DFT (PBEsol) gives CoNiSi2 in Pmn21 a unit cell dimension a of 3.134 Å, a unit cell dimension b of 5.169 Å, a c of 5.725 Å, a crystallographic density Dx of 6.224 g cm⁻³, a ⟨dNN⟩ of 2.255 Å and a min. internuclear distance of 2.242 Å.
PBE+D3(BJ) predicts that an atomically thin sheet of ZrMoTeO₈ in P3m1 (2 layers) (remark: doubtful) has an E_vac − E_CBM of 5.87 eV.
DFT (PBE) gives a (110)-oriented surface of ZnSe (6.1 Å film) a surface energy σ of 0.34 J m⁻². In the lab, it shows a surface energy of 0.6 J/m² ((110) face, fracture energy, fracture experiments).
PET-OMAD-S+D3(BJ) (machine-learned potential) gives a (010)-oriented surface of ordered GaAs₀.₈Sb₀.₂ in Cm (6.1 Å film) a surface energy σ of 0.89 J m⁻².
WC gives Sc2GaAlO6 in R3 a me* of 0.59 m₀.
MACE-MPA-0 (machine-learned potential) gives a (100)-oriented surface of Zn₃O₂S in Imm2 (5.2 Å film) a surface energy σ of 0.61 J m⁻².
DFT (PBE) gives a neutral V vacancy (next to 6 N) in V3CN2 in P-3m1 (24-atom cell) an average outward breathing displacement of the defect's nearest neighbours of 0.033 Å and a largest displacement of a host atom of 0.111 Å.
DFT (LDA) gives a neutral vacant W site in NbWSe₂Te₂ in P6̄m2 (24-atom cell, from the pure elements) (remark: doubtful: it includes the strain energy of another functional's geometry) a formation enthalpy of 2.53 eV.